Simulation summary

| crystal | case | method | remark | ε(0/-1) − E_VBM, Si0.75Ge0.25 [eV] |
|---|---|---|---|---|
| three-coordinate Ge site (all three neighbors Si) close to the interface in SiO2-covered unstrained Si0.75Ge0.25(001) | Si0.75Ge0.25 side of interface 2, d = 0.6 Å | DFT (r2SCAN) | one site in one model; the same calculation in HSE06 failed its lab check on Si and SiC | 0.06 |